K3AgTi2O6 (potassium silver titanium oxide) (Amm2, no. 38) was studied in DFT-r2SCAN, where its V/N equals 15.2 Å³/atom.
Within DFT-r2SCAN, Sc4CS3 (R-3m, no. 166) is found to have an enthalpy of formation of -1.82 eV atom⁻¹.
Within DFT-r2SCAN, intermetallic TcPt2 (I4/mmm, no. 139) is found to have an enthalpy of formation of -0.20 eV atom⁻¹.
Within DFT-HSE06, BeOHF (Pmn2_1, no. 31) is found to have a calculated smallest valence-to-conduction band separation at the same k-point of 8.18 eV.
Within DFT-PBEsol, intermetallic CuAu2 (I4/mmm, no. 139) is found to have a crystallographic density Dx of 16.70 g/cm3 and a DOS at the Fermi level of 0.29 per eV per atom.
Within DFT-r2SCAN, intermetallic AcNiSn2 (Cmcm, no. 63) is found to have a net spin moment of 0.00 μB per atom.
Tc5SiB2 (I4/mcm, no. 140) (wavelength: 633, thickness: 10) was studied in DFT-PBEsol, where its b* color value (+ yellow, − blue) equals 3, its CIELAB chroma C*ab equals 3, its α_sol (flat surface) equals 34 %, its visible light transmittance of a film 10 nm thick equals 18 %, its width of the photon-energy interval showing hyperbolic behaviour equals 0.00 eV and its polarization contrast in reflectance at 633 nm equals 10 points.
Within DFT-r2SCAN, Ca2YOF5 (P3m1) is found to have a position of the strongest Raman peak above 50 cm⁻¹ of 410 1/cm, an absolute Raman efficiency of the dominant line at wavenumbers greater than 50 cm⁻¹ of 26.0 10⁻⁹ per cm and steradian, a total Raman efficiency S_tot for shifts above 50 cm⁻¹ without LO lines of 72.7 10⁻⁹ per cm and steradian, a contribution of the strongest Raman mode to the total peak area above 50 cm⁻¹ (without longitudinal optical modes) of 36 % and a highest Γ-point phonon frequency without LO–TO splitting of 468 1/cm.
When Li2SiF6 (P321) is measured, the formation enthalpy is -2880 kJ/mol (298.15 K). Within r2SCAN+rVV10, Li2SiF6 (Immm, no. 71) is found to have an enthalpy of formation of -3.37 eV atom⁻¹.
rhombohedral LaAlO3 (R-3c) was studied in DFT-r2SCAN (remark: without LO-TO splitting), where its ω_max(Γ) equals 767 1/cm.
When Hg3S2Cl2 (I213) is measured, the band gap is 2.56 eV (indirect). Within DFT-HSE06, alpha-Hg3S2Cl2 (I2_13, no. 199) is found to have a calculated bandgap of 3.15 eV.
half-Heusler LiMgSb (F-43m) was studied in DFT-r2SCAN, where its enthalpy of formation equals -0.70 eV atom⁻¹.
KAuTe (Pmma) was studied in DFT-r2SCAN, where its enthalpy of formation equals -0.77 eV atom⁻¹.
Within r2SCAN, from the optical spectrum, Mg2CrB6 (magnesium chromium boride) (P6/mmm, no. 191) is found to have a Drude plasma energy ħω_p of 3.58 eV.
CdRbSbTe3 (Cmc2_1, no. 36) was studied in r2SCAN+rVV10, where its net spin moment equals 0.00 μB per atom.
Within HSE06+D3, AgHgNO3 (Imm2) is found to have a calculated bandgap of 2.36 eV.